According to r²SCAN, tetragonal Al2CS (I-42d) has a shear modulus of 75 GPa and a Young's modulus of 186 GPa. At the r²SCAN level, triclinic AlGa7O12 (P-1) shows a bulk modulus of 185 GPa. At the r²SCAN level, the (211) surface of chalcopyrite GeP2Zn shows a surface energy of 1.0 J/m2. At the r2SCAN+rVV10 level, the (111) surface of K2AsP2 (Fmmm) shows a semilocal electron affinity of 2.04 eV and a semilocal ionisation energy of 2.79 eV.